Simulation summary

In4Sn (C2/m), +1.5% biaxial strain in the (001) plane, other dimensions held / HSE06 / DOS within ~0.2 eV of E$_F$: 0.427 states/eV per atom / E$_{strained}$ − E$_{unstrained}$: 3.607 meV/atom / average in-plane stress (tensile positive): 1.399 GPa
TaPd$_5$ (#65), under biaxial strain of +0.8% in the (010) plane / HSE06 / DOS within ~0.2 eV of E$_F$: 0.360 states/eV per atom / E$_{strained}$ − E$_{unstrained}$: 1.536 meV/atom / average in-plane stress (tensile positive): 1.973 GPa
TaVB$_4$ (#191) / MS-B86bl / DOS within ~0.2 eV of E$_F$: 0.382 states/eV per atom
Zr2CoIr3In2 (C222), +2% biaxial strain in the (010) plane / PBEsol / DOS within ~0.2 eV of E$_F$: 0.403 states/eV per atom / E$_{strained}$ − E$_{unstrained}$: 9.221 meV/atom / average in-plane stress (tensile positive): 3.960 GPa